Computed values

Crystal; Method; Remark; Transition-state Ti–Cl bond length for the bond being broken [Å]; Magnitude of the TS imaginary frequency with the slab atoms held fixed [cm⁻¹]; Transition-state net Bader charge of the adsorbate [e]; ZPVE correction to the forward barrier height [eV]
the reaction Ti(N(CH3)2)Cl2* → Ti(N(CH3)2)Cl* + Cl* on Si/Ti-terminated Ti5Si3(0001); rev-vdW-DF2; the program warned about an electronic state; 2.96; 91; -0.60; -0.02